Calculated properties

* In3GaP4 in P-43m: HSE (remark: doubtful: it includes the strain energy of another functional's geometry) mixing enthalpy with respect to F$\bar{4}$3m InP and F$\bar{4}$3m GaP 17.83 meV per atom